DFT results

When ZrVWC2 [R3m] is calculated with DFT (PBEsol), the E_form is -0.43 eV/atom. We ran PBE+D3(BJ) on YTaBr5Cl3 [P1] and found that its E_form is -1.59 eV/atom. We ran r2SCAN meta-GGA on Na2O3Zn2 [P4_32_12, No. 96] and found that its E_form is -1.62 eV/atom. We ran DFT (PBEsol) on Sb replacing Si (Sb_Si) (5-fold site) in LaRhSi3 [I4mm, No. 107] (1 in 15) and found that its substitutional energy is 0.65 eV.